## Pt₂SSe₂Te [No. 6], Te-site Sb (Sb_Te) (site 2 of 2), substituted fraction x = 1/4
HSE06+D3(BJ) results
substitutional energy: -0.03 eV

## tetragonal SrTiO3 [I4/mcm], Ca substituting for Ti, 1 in 8
DFT (PBEsol) results
remark: doubtful
substitutional energy: 6.77 eV

## Sr₂H₃B₅O₁₁ [No. 5], O-site F (F_O) (site 6 of 6), substituted fraction x = 1/22
hybrid DFT (HSE06) results
substitutional energy: 3.55 eV

## ZrSeTe [No. 8], Te-site Cl (Cl_Te) (site 1 of 4), substituted fraction x = 1/12
PET-OMat-S (machine-learned potential) results
remark: doubtful: it includes the strain energy of another functional's geometry
substitutional energy: -1.55 eV

## Mo₃Se₄ [No. 148], Mo-site Ti (Ti_Mo), substituted fraction x = 1/12
r2SCAN+rVV10 results
substitutional energy: -1.56 eV

## BaPd₃Ge [No. 74], Ge-site As (As_Ge), substituted fraction x = 1/6
TM results
remark: doubtful: it includes the strain energy of another functional's geometry
substitutional energy: -0.26 eV

## thallium tetracyanoborate (TlBC₄N₄) [No. 15], C-site Ge (Ge_C), substituted fraction x = 1/16
hybrid DFT (HSE06) results
substitutional energy: 2.68 eV

## Ca3HfPd4 [P4/mmm], Ti substituting for Hf, 1 in 4
DFT (r2SCAN) results
substitutional energy: 0.54 eV

## HfWSi₂C₄ [No. 156], C-site N (N_C) (next to 4 Si), substituted fraction x = 1/16
DFT (r2SCAN) results
substitutional energy: -1.14 eV

## PdAuAgCu [No. 99], Au-site Hg (Hg_Au), substituted fraction x = 1/8
DFT (r2SCAN) results
substitutional energy: 0.36 eV

## LaScPd₆ [No. 123], Pd-site Au (Au_Pd) (next to 8 Pd and 4 Sc), substituted fraction x = 1/24
r2SCAN+SOC results
remark: doubtful: it includes the strain energy of another functional's geometry
substitutional energy: -0.26 eV

## SrNbNO₂ [No. 99], N-site C (C_N), substituted fraction x = 1/8
DFT (PBEsol) results
remark: doubtful
substitutional energy: 4.15 eV

## wurtzite-stannite MgCu₂SiS₄, Cu-site W (W_Cu), substituted fraction x = 1/8
PET-OMat-S (machine-learned potential) results
substitutional energy: 4.63 eV

## KNaCd₂Sb₂ [No. 164], K-site Ba (Ba_K), substituted fraction x = 1/4
optB88-vdW results
remark: doubtful: it includes the strain energy of another functional's geometry
substitutional energy: -0.96 eV

## HfTi₂N [No. 65], Ti-site Pb (Pb_Ti), substituted fraction x = 1/18
hybrid DFT (HSE06) results
substitutional energy: 3.53 eV

## HfAgGe₂ [No. 129], Ge-site Sn (Sn_Ge) (next to 4 Ge and 4 Hf), substituted fraction x = 1/16
DFT (PBEsol) results
substitutional energy: 0.34 eV

## MoAl5 [R-3c], As substituting for Al (next to 9 Al and 3 Mo), 1 in 40
OFR2 results
remark: doubtful: it includes the strain energy of another functional's geometry
substitutional energy: 1.13 eV

## LiZrPdAl [No. 216], Li-site Mg (Mg_Li), substituted fraction x = 1/8
optB88-vdW results
remark: doubtful: it includes the strain energy of another functional's geometry
substitutional energy: 0.92 eV

## antifluorite magnesium germanide [No. 225], Mg-site Sb (Sb_Mg), substituted fraction x = 1/32
PBEsol+D3(BJ) results
substitutional energy: 1.82 eV

## In3SeF7, Br substituting for F (site 1 of 3) in a sheet, 1 in 21
SevenNet-0 (machine-learned potential) results
substitutional energy: 1.90 eV

## HfZr₆C₂N₅ [No. 44], N-site B (B_N) (site 4 of 5), substituted fraction x = 1/10
DFT (PBEsol) results
remark: doubtful: two programs disagree under PBEsol
substitutional energy: 2.78 eV

## CsYIn₂Br₆ [No. 146], Br-site I (I_Br) (site 1 of 2), substituted fraction x = 1/18
OFR2 results
remark: doubtful: it includes the strain energy of another functional's geometry
substitutional energy: 0.52 eV

## CaF2-type platinum dialuminide, Pt-site Mn (Mn_Pt), substituted fraction x = 1/8
DFT (r2SCAN) results
substitutional energy: 3.55 eV

## PtAg₄ [No. 166], Ag-site Cd (Cd_Ag) (next to 12 Ag), substituted fraction x = 1/28
DFT (PBEsol) results
substitutional energy: -0.17 eV